compound; case; method; N-O Mayer bond order (breaking bond); length of the developing rhodium–oxygen bond [Å]; Mayer bond order (MBO) of the Rh–O bond being formed
transition state of the gas-phase oxygen transfer Rh(acac) + N2O → RhO(acac) + N2; "triplet path; acac: acetylacetonate"; ωB97X-D3(BJ); 1.20; 2.14; 0.34